DFT results

When Sr2CoCuP2 [P-6m2] is calculated with DFT (r2SCAN), the electronic DOS in a window of about ±0.2 eV centered on the Fermi energy is 0.546 states/eV per atom and the degree of spin polarisation around EF is -68.09 %. We ran r2SCAN+D4 on NaHg [Cmcm] and found that its electronic DOS in a window of about ±0.2 eV centered on the Fermi energy is 0.360 states/eV per atom. When Sc4Rh2Ga [R-3m] is calculated with DFT (LDA), the electronic DOS in a window of about ±0.2 eV centered on the Fermi energy is 0.627 states/eV per atom. We ran SOGGA on a (110)-oriented VMoRu surface [P4/nmm] (8.5 Å thin film) and found that its electronic DOS in a window of about ±0.2 eV centered on the Fermi energy is 0.930 states/eV per atom. When a (101)-oriented Hf5SnSb2 surface [I4/mcm] (5.0 Å thin film) is calculated with vdW-DF-C09, the electronic DOS in a window of about ±0.2 eV centered on the Fermi energy is 0.982 states/eV per atom. We ran DFT (r2SCAN) on the (001) surface of Hf3Cr2N5 [I4/mmm] (10.9 Å film) and found that its electronic DOS in a window of about ±0.2 eV centered on the Fermi energy is 0.313 states/eV per atom, its degree of spin polarisation around EF is 17.44 % and its largest local spin magnetic moment μ_spin is 2.893 μB. We ran r2SCAN+rVV10 on Ni3Al2 [Fdd2] and found that its electronic DOS in a window of about ±0.2 eV centered on the Fermi energy is 0.539 states/eV per atom. When HfTiCu [P4/mmm] is calculated with DFT (LDA), the electronic DOS in a window of about ±0.2 eV centered on the Fermi energy is 0.591 states/eV per atom. We ran DFT (r2SCAN) on the (110) surface of MoPt2Ge3 [Pmc21] (10.1 Å film) and found that its electronic DOS in a window of about ±0.2 eV centered on the Fermi energy is 0.400 states/eV per atom. We ran DFT (PBEsol) on the (010) surface of La2CuSi2 [C2/m] (6.3 Å film) and found that its electronic DOS in a window of about ±0.2 eV centered on the Fermi energy is 0.828 states/eV per atom. When a (010)-oriented La3Au4Sn2 surface [C2/m] (7.0 Å thin film) is calculated with HSE03, the electronic DOS in a window of about ±0.2 eV centered on the Fermi energy is 0.428 states/eV per atom. We ran DFT (r2SCAN) on Pd4Au4Ag [I4/mmm] and found that its electronic DOS in a window of about ±0.2 eV centered on the Fermi energy is 0.522 states/eV per atom. We ran hybrid DFT (HSE06) on a (10-11)-oriented Ru4Ir surface [R-3m] (4.6 Å thin film) and found that its electronic DOS in a window of about ±0.2 eV centered on the Fermi energy is 0.807 states/eV per atom. We ran DFT (PBEsol) on the (101) surface of HfTi2Ge2 [P4/mbm] (12.2 Å film) and found that its electronic DOS in a window of about ±0.2 eV centered on the Fermi energy is 0.869 states/eV per atom. We ran DFT (r2SCAN) on In3Se2 [R-3m] and found that its electronic DOS in a window of about ±0.2 eV centered on the Fermi energy is 0.236 states/eV per atom. When a (001)-oriented RhNi5Cu6 surface [P2/m] (18.4 Å thin film) is calculated with DFT (r2SCAN), the electronic DOS in a window of about ±0.2 eV centered on the Fermi energy is 1.133 states/eV per atom, the degree of spin polarisation around EF is -62.02 % and the largest local spin magnetic moment μ_spin is 0.846 μB. We ran HSEsol on a (100) thin film of Hf2Co2In (thickness ≈ 7 Å, indices referred to the ordered cell, Ni substituted for the outermost Co) and found that its electronic DOS in a window of about ±0.2 eV centered on the Fermi energy is 0.618 states/eV per atom. We ran DFT (PBEsol) on a (110) film of Nb8Pt (about 14 Å thick, with Mo for the outermost Nb) and found that its electronic DOS in a window of about ±0.2 eV centered on the Fermi energy is 1.002 states/eV per atom. We ran HLE17 on a (110) thin film of PdNiCu4 (around 9 Å in thickness) and found that its electronic DOS in a window of about ±0.2 eV centered on the Fermi energy is 0.345 states/eV per atom. When a (010)-oriented ScZnSn surface [Pnma] (4.3 Å thin film) is calculated with r2SCAN+SOC, the electronic DOS in a window of about ±0.2 eV centered on the Fermi energy is 0.909 states/eV per atom. We ran optB88-vdW on IrPt3 [P4/nmm] and found that its electronic DOS in a window of about ±0.2 eV centered on the Fermi energy is 1.431 states/eV per atom. When MoVC2 [P-3m1] is calculated with HLE17, the electronic DOS in a window of about ±0.2 eV centered on the Fermi energy is 0.922 states/eV per atom and the mean carrier speed at the Fermi energy is 2.520 10⁵ m/s. We ran hybrid DFT (HSE06) on a (010)-oriented Sc2NiAs surface [Amm2] (9.1 Å thin film) and found that its electronic DOS in a window of about ±0.2 eV centered on the Fermi energy is 0.405 states/eV per atom. We ran DFT (r2SCAN) on a (110)-oriented Ru2Pt2NiAl5 surface [P4/mmm] (8.6 Å thin film) and found that its electronic DOS in a window of about ±0.2 eV centered on the Fermi energy is 0.413 states/eV per atom. When a (10-10)-oriented Ca2Au6Sb surface [P-3m1] (16.5 Å thin film) is calculated with HISS, the electronic DOS in a window of about ±0.2 eV centered on the Fermi energy is 0.273 states/eV per atom. When a (101)-oriented V5W4Ru surface [P4/mmm] (8.9 Å thin film) is calculated with BEEF-vdW, the electronic DOS in a window of about ±0.2 eV centered on the Fermi energy is 1.018 states/eV per atom. When a (10-10)-oriented NiCuSb2 surface [P-3m1] (10.5 Å thin film) is calculated with DFT (r2SCAN), the electronic DOS in a window of about ±0.2 eV centered on the Fermi energy is 0.432 states/eV per atom. We ran MS-PBEl on a (110)-oriented Ca2Mg3La surface [P4/mmm] (11.0 Å thin film) and found that its electronic DOS in a window of about ±0.2 eV centered on the Fermi energy is 0.990 states/eV per atom. We ran DFT (r2SCAN) on the (100) surface of Y2Ge5 [Pmmn] (3.9 Å film) and found that its electronic DOS in a window of about ±0.2 eV centered on the Fermi energy is 0.270 states/eV per atom. When a (100) thin film of CaRuCuSi2 (around 8 Å in thickness) is calculated with HSE12s, the electronic DOS in a window of about ±0.2 eV centered on the Fermi energy is 0.451 states/eV per atom. When the (110) surface of TiAu2Cu [P4/mmm] (4.2 Å film) is calculated with DFT (r2SCAN), the electronic DOS in a window of about ±0.2 eV centered on the Fermi energy is 0.598 states/eV per atom and the degree of spin polarisation around EF is 30.87 %. We ran hybrid DFT (HSE06) on a (100)-oriented KRh2P2 surface [I4/mmm] (3.9 Å thin film) and found that its electronic DOS in a window of about ±0.2 eV centered on the Fermi energy is 0.547 states/eV per atom.